Simulation summary

Task: estimate the LAK on r²SCAN geometries result for an O atom (neighbours Ga at 1.85 Å (which has 4 O), Zn at 1.90 Å (4 O), Zn at 1.94 Å (4 O); 2.35 Å from the defect) at interstitial H (charge 0; as H on metal; nearest metals Zn at 1.8 Å, Zn at 1.8 Å, In at 2.7 Å, Ga at 2.9 Å and In at 3.1 Å) in low-density a-InGaZnO4 (ρ = 4.75 g/cm³) (remark: a learned potential made the glass; the structure isn't a minimum in HSE06; this form is never the stable one in HSE06).
Answer: s contribution to the local spin moment in the PAW sphere 0.006 electrons and spin-up minus spin-down p occupancy of the atom's PAW sphere 0.109 electrons